Computed values

According to r²SCAN with semicore states, a Ga atom (bonded to 4 O at 1.82 to 1.93 Å) in amorphous In-Ga oxide (In:Ga = 1:5) (defect-free, quenched sample 8) (remark: such values missed their lab check; a learned potential made the glass) has a quadrupole interaction constant C_Q of the ⁷¹Ga nucleus of 36.9 MHz.
At the HSE06 on r²SCAN geometries level, a Ga atom (with a share of the trapped electrons; neighbours O at 1.93, 1.95 and 2.14 Å; H at 1.80 Å; nearest metal Ga at 2.47 Å; 1.28 Å from the defect) at an O vacancy holding one H (charge -1; as H on metal; the missing O was bonded to 2 Ga and 1 Zn; nearest metals Ga at 1.3 Å, Ga at 1.7 Å, Zn at 2.1 Å, Ga at 3.0 Å and Ga at 3.5 Å) in amorphous mixed oxide of indium, gallium and zinc in the atomic proportions 1:4:1 (remark: such values missed their lab check; a learned potential made the glass; metals trap two of the electrons, and in HSE06 such forms are almost never as stable as charge +1) shows a quadrupole interaction constant C_Q of the ⁷¹Ga nucleus of 11.9 MHz and a η$_{Q}$ of 0.56.